DFT results

Q: What does r2SCAN meta-GGA give for monoclinic BiO₅Sr₃ (Cc, monoclinic)?
A: The volume per atom is 17.4 A^3/atom.